Calculated properties

methylated amorphous SiO2 as a model for SiOCH, with 2.8 Si–CH3 nm⁻² and 1.4 OH nm⁻², reaction O-H* + Ru(dmbd)(CO)3 → O-Ru(CO)3(dmbd·H)* (Ru(dmbd)(CO)3 = tricarbonyl(2,3-dimethylbutadiene)ruthenium) at a full inhibitor layer of bis(dimethylamino)dimethylsilane (bound by SiMe2(NMe2)2 + H* → SiC4H12N* + C2H7N; 0.7 per nm²), simulation cell cross-section 1.45 nm² by r2SCAN+rVV10 (remark: one patch of a glass that a learned potential made; the slab may have a lower form) -> d_TS(H–C), reacting atoms 1.42 angstrom, d_TS(Ru–O), reacting atoms 2.25 angstrom, d_TS(O–H), reacting atoms 1.24 angstrom, d_TS(Ru–C), reacting atoms 2.28 angstrom